First-principles data

Q: What does r²SCAN give for BaZnF4 (space group Cmc21)?
A: The stiffness coefficient c$_{44}$ is 19.9 GPa, the stiffness coefficient c$_{55}$ is 44.0 GPa and the stiffness coefficient c$_{66}$ is 29.6 GPa.

Task: estimate the r2SCAN+rVV10 and HSE06 result for orthorhombic C$_{13}$H$_{14}$Cl$_{2}$CoN$_{2}$ (space group Imm2, #44).
Answer: stiffness coefficient c$_{44}$ 12.2 GPa, stiffness coefficient c$_{55}$ 7.5 GPa and stiffness coefficient c$_{66}$ 6.9 GPa

Q: What does r2SCAN+rVV10 and r2SCAN give for CaSb2S4 (space group C2)?
A: The stiffness coefficient c$_{46}$ is -0.6 GPa.

Q: What does PBEsol+U give for tetragonal Mn1 O6 Rh1 Sn1 (space group P4$_{2}$nm, #102)?
A: The stiffness coefficient c$_{11}$ is 258 GPa, the stiffness coefficient c$_{12}$ is 210 GPa, the stiffness coefficient c$_{13}$ is 156 GPa, the stiffness coefficient c$_{33}$ is 435 GPa, the stiffness coefficient c$_{44}$ is 91.7 GPa and the stiffness coefficient c$_{66}$ is 208 GPa.

Q: What does r²SCAN give for orthorhombic Dy3 Ga1 O6 (space group Cmc2$_{1}$, #36)?
A: The stiffness coefficient c$_{44}$ is 62.5 GPa, the stiffness coefficient c$_{55}$ is 54.7 GPa and the stiffness coefficient c$_{66}$ is 53.4 GPa.

Q: What does r²SCAN give for rhombohedral Al1 O24 P6 Ta3 (space group R3, #146)?
A: The stiffness coefficient c$_{11}$ is 212 GPa, the stiffness coefficient c$_{12}$ is 80.8 GPa, the stiffness coefficient c$_{13}$ is 78.5 GPa, the stiffness coefficient c$_{33}$ is 83.8 GPa, the stiffness coefficient c$_{44}$ is 62.1 GPa and the stiffness coefficient c$_{14}$ is -11.8 GPa.

Task: estimate the r2SCAN+U and PBEsol+U result for tetragonal Cr1 O6 Pt1 Sb1 (space group P4$_{2}$nm, #102).
Answer: stiffness coefficient c$_{11}$ 281 GPa, stiffness coefficient c$_{12}$ 225 GPa, stiffness coefficient c$_{13}$ 160 GPa, stiffness coefficient c$_{33}$ 509 GPa, stiffness coefficient c$_{44}$ 113 GPa and stiffness coefficient c$_{66}$ 230 GPa

Q: What does r2SCAN+rVV10 and r2SCAN give for orthorhombic arsenic(V) sulfide (space group Fdd2, #43)?
A: The stiffness coefficient c$_{44}$ is 2.1 GPa, the stiffness coefficient c$_{55}$ is 3.4 GPa and the stiffness coefficient c$_{66}$ is 16.7 GPa.

Task: estimate the r²SCAN result for orthorhombic Mg2 N3 Ta1 (space group Cmc2$_{1}$, #36).
Answer: stiffness coefficient c$_{44}$ 74.2 GPa, stiffness coefficient c$_{55}$ 73.0 GPa and stiffness coefficient c$_{66}$ 56.3 GPa

Q: What does r²SCAN give for monoclinic As1 Be2 P3 Si2 (space group C2, #5)?
A: The stiffness coefficient c$_{46}$ is 0.5 GPa.

Task: estimate the r2SCAN+rVV10 and r2SCAN result for BaAg2SiSe2S2 (space group C2).
Answer: stiffness coefficient c$_{46}$ -4.9 GPa

Task: estimate the PBEsol+U result for triclinic Cu1 Fe1 O7 P2 (space group P1, #1).
Answer: stiffness coefficient c$_{11}$ 222 GPa, stiffness coefficient c$_{12}$ 82.1 GPa, stiffness coefficient c$_{13}$ 100 GPa, stiffness coefficient c$_{22}$ 209 GPa, stiffness coefficient c$_{23}$ 123 GPa and stiffness coefficient c$_{33}$ 219 GPa

Q: What does r2SCAN and PBEsol+U give for rhombohedral Cr3 Ga1 Se8 Ti1 (space group R3m, #160)?
A: The stiffness coefficient c$_{11}$ is 107 GPa, the stiffness coefficient c$_{12}$ is 36.6 GPa, the stiffness coefficient c$_{13}$ is 30.3 GPa, the stiffness coefficient c$_{33}$ is 106 GPa, the stiffness coefficient c$_{44}$ is 28.3 GPa and the stiffness coefficient c$_{14}$ is 6.6 GPa.

Task: estimate the r2SCAN+rVV10 and r2SCAN result for CdSnAsP (space group I212121).
Answer: stiffness coefficient c$_{11}$ 84.2 GPa, stiffness coefficient c$_{12}$ 50.3 GPa, stiffness coefficient c$_{13}$ 50.7 GPa, stiffness coefficient c$_{22}$ 89.0 GPa, stiffness coefficient c$_{23}$ 51.3 GPa and stiffness coefficient c$_{33}$ 85.1 GPa

Task: estimate the r²SCAN result for hexagonal Ba1 N7 Si4 Y1 (space group P6$_{3}$mc, #186).
Answer: stiffness coefficient c$_{11}$ 335 GPa, stiffness coefficient c$_{12}$ 109 GPa, stiffness coefficient c$_{13}$ 98.0 GPa, stiffness coefficient c$_{33}$ 364 GPa and stiffness coefficient c$_{44}$ 114 GPa

Q: What does r²SCAN give for hexagonal Lu1 O19 Ta7 (space group P-6c2, #188)?
A: The stiffness coefficient c$_{11}$ is 293 GPa, the stiffness coefficient c$_{12}$ is 238 GPa, the stiffness coefficient c$_{13}$ is 98.0 GPa, the stiffness coefficient c$_{33}$ is 376 GPa and the stiffness coefficient c$_{44}$ is 75.0 GPa.